First-principles data

According to r²SCAN, Y4NiN3 (Cmcm) (spin-orbit: if heavy) has an electrical resistivity due to phonon scattering at room temperature along the least resistive direction of 18.30 uOhm cm, a maximum-to-minimum directional resistivity ratio of 15.31, an electrical resistivity due to phonon scattering at 77 K in the Ziman approximation, using r2SCAN with any correction for spin-orbit interaction of 3.47 uOhm cm, a temperature coefficient of the phonon-limited resistivity at room temperature (r2SCAN, with any spin-orbit correction) of 0.403 % per K, an electron transport relaxation time τtr at room temperature (Drude model, r2SCAN, incl. any SOC correction) of 19.4 fs and an unscreened free-carrier plasma energy (r2SCAN meta-GGA, any SOC correction included) of 2.90 eV.
At the r²SCAN level, orthorhombic CrCoMgS4 (Imma) shows an incompressibility of 95 GPa.